DFT results

- hafnon (hafnium orthosilicate), pair made of antisite silicon on the hafnium sublattice and an aluminum dopant on a silicon site, charge -2, spin 1/2, about C1 symmetry, nucleus: O with 1 Si at 1.60 Å and 1 Hf at 2.14 Å, 2.42 Å from the atom with the most spin: PBEsol on HSE06 geometries ¹⁷O hyperfine coupling (A$_{xx}$ + A$_{yy}$ + A$_{zz}$)/3 -87.2 MHz, anisotropic ¹⁷O hyperfine coupling constant b (A∥ = a + 2b) -7.49 MHz, electric quadrupole interaction constant eQV_zz/h of O-17 2.48 MHz, net unpaired spin inside the atomic Voronoi polyhedron 0.066 electrons